First-principles data

1. VSnAsO₆ (P312, trigonal): LDA+U (remark: not the ground state) near-Fermi-level density of states (DOS, window half-width ≈ 0.2 eV) 0.074 states/eV per atom, DOS spin polarization near E_F 96.75 %, maximum local spin moment 1.833 μ_B
2. tricopper silicide (Pm3̄m, cubic): r2SCAN near-Fermi-level density of states (DOS, window half-width ≈ 0.2 eV) 0.271 states/eV per atom, Fermi velocity averaged over the Fermi surface 10.17 10⁵ m/s, unscreened plasma energy averaged over polarisation directions 8.237 eV, ρ × λ (directional average) 7.850 10⁻¹⁶ Ω m², relative energy vs. the I4/mmm polymorph 4.25 meV per atom
3. Ni₄CoMn (Pmm2, orthorhombic): rVV10 near-Fermi-level density of states (DOS, window half-width ≈ 0.2 eV) 1.434 states/eV per atom, DOS spin polarization near E_F -34.36 %, maximum local spin moment 2.945 μ_B
4. AlMn₂Ge (I4mm, tetragonal), [110] axis strained uniaxially by +2%: LDA (remark: doubtful: the average over energy may be far from the value at the Fermi level itself, and can even change the other way) near-Fermi-level density of states (DOS, window half-width ≈ 0.2 eV) 0.635 states/eV per atom
5. WRh3 (P63/mmc): HISS+SOC near-Fermi-level density of states (DOS, window half-width ≈ 0.2 eV) 0.545 states/eV per atom
6. TiWHf₂Si₄ (Pmm2, orthorhombic), cell parameters taken from Nb₂WTiSi₄: BEEF-vdW near-Fermi-level density of states (DOS, window half-width ≈ 0.2 eV) 0.657 states/eV per atom
7. NbPt (Pmma): r2SCAN near-Fermi-level density of states (DOS, window half-width ≈ 0.2 eV) 0.818 states/eV per atom, Fermi velocity averaged over the Fermi surface 4.229 10⁵ m/s
8. ZnMgLa₂N (P4/mmm, tetragonal): HSE06 near-Fermi-level density of states (DOS, window half-width ≈ 0.2 eV) 0.572 states/eV per atom